Calculated properties

- Fe1 Mn1 Ni6 (No. 123), under biaxial strain of +1.5% in the (001) plane: MEAM (force field) energy relative to the unstrained cell 3.688 meV/atom, mean in-plane stress, positive in tension 3.413 GPa
- ordered NbTe0.75S0.25Se, 2D sheet, +0.8% uniaxial strain along the shortest lattice vector: MACE-MPA-0 (machine-learned potential) energy relative to the unstrained cell 0.484 meV/atom, uniaxial stress, positive in tension 0.530 N/m
- Si6 Ta1 W1 Zr1 (No. 3), uniaxial strain ε = +1.5% along [010]: PET-MAD-S 1.6 (machine-learned potential) energy relative to the unstrained cell 3.314 meV/atom, uniaxial stress, positive in tension 4.804 GPa
- galena (PbS), uniaxial strain ε = +1.2% along [111]: SCAN energy relative to the unstrained cell 0.583 meV/atom, uniaxial stress, positive in tension 0.679 GPa
- Hf2 N6 Ti1 Zr3 (No. 8), under biaxial strain of +1.5% in the (001) plane: PET-MAD-S 1.6 (machine-learned potential) energy relative to the unstrained cell 6.990 meV/atom, mean in-plane stress, positive in tension 6.327 GPa
- FeAl2O4 spinel, uniaxial strain ε = +2% along [110]: MACE-MPA-0 (machine-learned potential) energy relative to the unstrained cell 2.362 meV/atom, uniaxial stress, positive in tension 3.795 GPa
- Al1 Ca1 Li1 P2 (No. 47), under biaxial strain of -2.25% in the (001) plane: PET-MAD-S 1.6 (machine-learned potential) energy relative to the unstrained cell 4.470 meV/atom, mean in-plane stress, positive in tension -1.349 GPa
- WMoSe3Te, sheet, -1.5% uniaxial strain along a shortest lattice vector: Stillinger-Weber (force field) energy relative to the unstrained cell 2.478 meV/atom, uniaxial stress, positive in tension -1.626 N/m
- Bi1 Li1 Se1 Te1 (No. 31), uniaxial strain ε = +3% along [001]: DFT-PBEsol energy relative to the unstrained cell 2.402 meV/atom, uniaxial stress, positive in tension 0.959 GPa, hole mass (harmonic mean over directions) 0.730 m_e
- Sr2RuNbO6 (I4/m), -1.5% biaxial strain in the (001) plane: MACE-MPA-0 (machine-learned potential) energy relative to the unstrained cell 4.014 meV/atom, mean in-plane stress, positive in tension -3.373 GPa
- Nb1 O5 Ta1 (No. 6), uniaxial strain ε = -2% along [001]: MACE-MPA-0 (machine-learned potential) (remark: doubtful) energy relative to the unstrained cell 2.629 meV/atom, uniaxial stress, positive in tension -2.628 GPa
- CaFeF4 (I4/mcm), +1.2% biaxial strain in the (001) plane: MACE-MPA-0 (machine-learned potential) energy relative to the unstrained cell 1.433 meV/atom, mean in-plane stress, positive in tension 1.397 GPa